| crystal | case | functional | remark | result |
|---|---|---|---|---|
| amorphous SiO2 with 4.1 OH per 100 Å² of surface | butylphosphonic acid adsorbed, cell footprint 1.45 nm², gas pressure set to 10 Pa | transition-state theory on ωB97M-V//r2SCAN+rVV10 | not checked against measurements; one patch of a glass that a learned potential made; the slab has a lower form | log10 θeq of the intact molecule at 250 °C, neglecting reactions -2.0 |
| hydroxylated monoclinic ZrO2(-111), with 4.5 bridging OH per nm², carrying the product of O-H* + RuO4 → O-RuO3(OH)* | H2 adsorbed, cell footprint 1.33 nm², gas pressure set to 10 Pa | transition-state theory on rev-vdW-DF2//r2SCAN+rVV10 | not checked against measurements | log10 θeq of the intact molecule at 250 °C, neglecting reactions -8.5 |
| amorphous HfO2 with 6.7 OH per 100 Å² of surface | HfI4 adsorbed on a full inhibitor layer of trimethoxy(propyl)silane (bound by Si(nPr)(OMe)3 + H* → SiC5H13O2* + CH4O; 2.5 per nm²), less one molecule per cell,, cell footprint 1.19 nm², gas pressure set to 10 Pa | transition-state theory on HSE06-D3(BJ)//r2SCAN+rVV10 | not checked against measurements; one patch of a glass that a learned potential made; with estimated vibrations | log10 θeq of the intact molecule at 250 °C, neglecting reactions 0.0 |
| bare W(110) | tricarbonyl(trimethylenemethane)ruthenium adsorbed on a full inhibitor layer of trimethoxy(propyl)silane (bound by Si(nPr)(OMe)3 → SiC5H13O2* + CH2O* + ½ H2; 2.0 per nm²), less one molecule per cell,, 1.48 nm² cell, gas at 10 Pa | transition-state theory on r2SCAN+rVV10 | not checked against measurements; the adsorbed molecule has taken so much charge that it has all but reacted; the reference layer relaxed to a lower form; with estimated vibrations | log10 θeq of the intact molecule at 250 °C, neglecting reactions 0.0 |
| clean Ru(0001) | (cyclopentadienyl)tris(dimethylamido)hafnium adsorbed on a full inhibitor layer of butanal (bound by butanal → C4H7O* + ½ H2; 3.8 per nm²), cell footprint 1.57 nm², gas pressure set to 10 Pa | transition-state theory on rev-vdW-DF2//r2SCAN+rVV10 | not checked against measurements; with estimated vibrations | log10 θeq of the intact molecule at 250 °C, neglecting reactions -10.5 |
| amorphous Al2O3 with 7.2 OH per 100 Å² of surface | Mo(CO)6 adsorbed on a full inhibitor layer of ethanethiol (bound by EtSH + OH* → C2H5S* + H2O; 4.5 per nm²), cell footprint 1.11 nm², gas pressure set to 10 Pa | transition-state theory on HSE06-D3(BJ)//r2SCAN+rVV10 | not checked against measurements; one patch of a glass that a learned potential made; the slab has a lower form; with estimated vibrations | log10 θeq of the intact molecule at 250 °C, neglecting reactions -8.1 |
| clean TiN(100) | HfCl4 adsorbed on a full inhibitor layer of butanethiol (bound by BuSH → C4H9S* + ½ H2; 5.6 per nm²), cell footprint 1.78 nm², gas pressure set to 10 Pa | transition-state theory on r2SCAN+rVV10 | not checked against measurements; the reference layer relaxed to a lower form; with estimated vibrations | log10 θeq of the intact molecule at 250 °C, neglecting reactions -10.3 |
| bare Cu(111) | methoxo(methyl)bis(methylcyclopentadienyl)hafnium adsorbed on a full inhibitor layer of acetic acid (bound by AcOH → C2H3O2* + ½ H2; 6.7 per nm²), less one molecule per cell,, 1.48 nm² cell, gas at 10 Pa | transition-state theory on rev-vdW-DF2//r2SCAN+rVV10 | not checked against measurements; the inhibitors move aside, over an unknown barrier; with estimated vibrations | log10 θeq of the intact molecule at 250 °C, neglecting reactions -10.2 |
| bare Mo(110) | (cyclopentadienyl)trimethoxohafnium adsorbed, 1.12 nm² cell, gas at 10 Pa | transition-state theory on optB88-vdW//r2SCAN+rVV10 | not checked against measurements | log10 θeq of the intact molecule at 250 °C, neglecting reactions 0.0 |
| amorphous Ta2O5 with 4.7 OH per 100 Å² of surface | tetrakis(dimethylamido)hafnium adsorbed on a full inhibitor layer of bis(dimethylamino)dimethylsilane (bound by SiMe2(NMe2)2 + H* → SiC4H12N* + C2H7N; 3.1 per nm²), less one molecule per cell,, cell footprint 1.27 nm², gas pressure set to 10 Pa | transition-state theory on r2SCAN+rVV10 | not checked against measurements; one patch of a glass that a learned potential made; the slab has a lower form; with estimated vibrations | log10 θeq of the intact molecule at 250 °C, neglecting reactions -6.9 |
| Ru(0001) surface covered by disordered RuO2 with 3.8 OH/nm² (Ru native-oxide model) | HfCl4 adsorbed on a full inhibitor layer of acetic acid (bound by AcOH + OH* → C2H3O2* + H2O; 3.8 per nm²), cell footprint 1.57 nm², gas pressure set to 10 Pa | transition-state theory on r2SCAN+rVV10 | not checked against measurements; one patch of a glass that a learned potential made; with estimated vibrations | log10 θeq of the intact molecule at 250 °C, neglecting reactions 0.0 |
| a-Si3N4 with 4.3 NH2/nm² and 4.3 NH/nm² | bis(dimethylamino)dimethylsilane adsorbed, cell footprint 1.16 nm², gas pressure set to 10 Pa | transition-state theory on r2SCAN+rVV10 | not checked against measurements; one patch of a glass that a learned potential made; the slab has a lower form | log10 θeq of the intact molecule at 250 °C, neglecting reactions -7.8 |
| clean Pt(111) | MoCl5 adsorbed on a full inhibitor layer of acetylacetone (enol) (bound by Hacac → C5H7O2* + ½ H2; 2.4 per nm²), less one molecule per cell,, cell footprint 1.67 nm², gas pressure set to 10 Pa | transition-state theory on optB88-vdW//r2SCAN+rVV10 | not checked against measurements; its electronic state is in doubt; with estimated vibrations | log10 θeq of the intact molecule at 400 °C, neglecting reactions 0.0 |
| amorphous TiO2 with 4.1 OH per 100 Å² of surface | HfCl4 adsorbed on a full inhibitor layer of butylphosphonic acid (bound by BuPO3H2 + OH* → PC4H10O3* + H2O; 3.4 per nm²), less one molecule per cell,, cell footprint 1.46 nm², gas pressure set to 10 Pa | transition-state theory on optB88-vdW//r2SCAN+rVV10 | not checked against measurements; a better pose may have been missed; one patch of a glass that a learned potential made; the reference layer relaxed to a lower form; with estimated vibrations | log10 θeq of the intact molecule at 250 °C, neglecting reactions -0.2 |
| Cu2O(100) with 5.6 bridging OH per nm² (a model of copper's native oxide) | HfCl4 adsorbed on a full inhibitor layer of butanethiol (bound by BuSH + OH* → C4H9S* + H2O; 5.6 per nm²), 1.43 nm² cell, gas at 10 Pa | transition-state theory on HSE06-D3(BJ)//r2SCAN+rVV10 | not checked against measurements; with estimated vibrations | log10 θeq of the intact molecule at 250 °C, neglecting reactions -9.7 |
| amorphous MoO3 with 4.1 OH/nm² (model of the native oxide on Mo) | bis(ethylcyclopentadienyl)ruthenium adsorbed, cell footprint 1.46 nm², gas pressure set to 10 Pa | transition-state theory on optB88-vdW//r2SCAN+rVV10 | not checked against measurements; an electron probably moves on adsorption; its electronic state is in doubt; one patch of a glass that a learned potential made; the adsorbed molecule is an ion | log10 θeq of the intact molecule at 250 °C, neglecting reactions 0.0 |
| amorphous InGaZnO4 with 6.9 OH per 100 Å² of surface | MoO2Cl2 adsorbed on a full inhibitor layer of aniline (bound by aniline + OH* → C6H6N* + H2O; 4.3 per nm²), less one molecule per cell,, cell footprint 1.16 nm², gas pressure set to 10 Pa | transition-state theory on rev-vdW-DF2//r2SCAN+rVV10 | not checked against measurements; one patch of a glass that a learned potential made; the slab has a lower form; with estimated vibrations | log10 θeq of the intact molecule at 400 °C, neglecting reactions -7.7 |